* Sc2Co2Zn (Immm), (100) surface, 5.9 Å film: PET-OMat-S (machine-learned potential) E_surf 1.59 J m-2